Task: estimate the HSE result for Np2UTl3Te6 in #12.
Answer: calculated electronic band gap 0.86 eV